First-principles data

| Compound | Case | Method | Remark | Lowest segregation energy, referenced to a substitutional site in bulk RhAl (negative values favour segregation) [eV] |
|---|---|---|---|---|
| Zr→Rh substitution (Zr in place of Rh) at the Σ3 (111)[11̄0] symmetric tilt GB in CsCl-structure RhAl | A = 0.61 nm² per solute | r2SCAN | not checked against measurements | -2.45 |